DFT results

1. V2AlC [R3m]: r2SCAN meta-GGA average V Bader charge 1.02 e, average Al Bader charge -0.27 e, average C Bader charge -1.77 e
2. Ba₂Ag₃In₄Ge [P-4m2, #115]: r2SCAN meta-GGA Re(ε) at 633 nm -8.5, ε″(633 nm) 14